Computed values

formula  functional  remark  result
R-3m As(0001) on P63/mmc MoSe2(0001)  r2SCAN+rVV10 with HSE06 band edges  this method failed a lab check: a barrier's change between two metals on one substrate  electron Schottky barrier 0.446 eV; hole Schottky barrier 0.955 eV
film of cubic ScPt₃(100) on orthorhombic RuSb₂(010), fit 2  r2SCAN+rVV10 with HSE06 band edges  this method failed a lab check: a barrier's change between two metals on one substrate  electron Schottky barrier -0.0835 eV; hole Schottky barrier 0.605 eV
film of Ag(111) on LaAlO₃(10−14)  r2SCAN+rVV10 with HSE06 band edges  -  electron Schottky barrier 1.59 eV
Sn₃Hf on top of Al₂O₃  r2SCAN with HSE06 band edges  a learned potential made the glass; doubtful  hole Schottky barrier 4.08 eV
film of cubic MgPd(100) on monoclinic As₂Se₃(010), fit 2  r2SCAN+rVV10 with HSE06 band edges  this method failed a lab check: a barrier's change between two metals on one substrate  electron Schottky barrier 1.16 eV; hole Schottky barrier 0.805 eV
film of cubic NiAl(110) on orthorhombic Te₂SO₇(110)  r2SCAN+rVV10 with HSE06 band edges  this method failed a lab check: a barrier's change between two metals on one substrate  electron Schottky barrier 2.35 eV; hole Schottky barrier 2.47 eV
Fm-3m KCl(100) on R-3c AlF3(01-12)  r2SCAN+rVV10 with HSE06 band edges  -  valence band offset of KCl with respect to AlF₃ 4.58 eV; conduction band offset of KCl with respect to AlF₃ 0.426 eV
zircon-type HfSiO₄(101) covered by tetragonal HfO₂(100)  r2SCAN+rVV10 with HSE06 band edges  -  valence band offset of HfO₂ with respect to HfSiO₄ 0.337 eV; conduction band offset of HfO₂ with respect to HfSiO₄ -0.649 eV